* Sc2Ni3Si4 [Cmce]: r²SCAN theoretical density 5.20 g/cm3, energy above the lowest-energy combination of other phases 25 meV/atom, cohesive energy Ec 5.29 eV/atom, electronic density of states at the Fermi level N(EF) 0.46 per eV per atom